DFT results

As-site Si (site 4 of 7) in Ga4Al3As7 (space group Imm2) (1 out of 14) was studied in r²SCAN, where its energy of substitution equals 1.7 eV.